Simulation summary

HSE06 predicts that interstitial Ti in monoclinic HfO2 in P21/c (net spin 0 μB at charge 0 and 1 μB at charge -1) (remark: the spin is unsure; a lower electronic state was found; the host also self-traps holes; such energies were too low in their lab check) has a vertical PL energy, valence band hole captured by the defect at q = -1 of 4.31 eV.